First-principles data

Calculations on PdCuLi₂O₄ in P2/m, no. 10 with DFT-HSE06 yield a largest unsigned sphere-projected magnetic moment among copper sites of 0.72 μ_B and a largest unsigned sphere-projected magnetic moment among oxygen sites of 0.15 μ_B.

With DFT-HSE06, we obtain for CoNaH₂BP₂O₉ in P2₁/c, no. 14 a largest unsigned sphere-projected magnetic moment among cobalt sites of 2.63 μ_B.

With DFT-HSE06, we obtain for CuNaF₃ in P2₁/c, no. 14 a largest unsigned sphere-projected magnetic moment among copper sites of 0.82 μ_B.

With DFT-HSE06, we obtain for Sr2Fe(CO3)F5 in P21/c a largest unsigned sphere-projected magnetic moment among iron sites of 4.07 μ_B.